DFT results

When the Cd_Te defect in CdTe (cadmium telluride) (charge +2, atom: Te with 4 Cd at 2.77 to 2.88 Å, 4.7 Å from the defect) is calculated with HSE06 ΔSCF on r²SCAN geometries (remark: such values missed their lab check, which had only other elements), the core-level Te 3d binding-energy shift (relative to the perfect crystal) is 0.58 eV.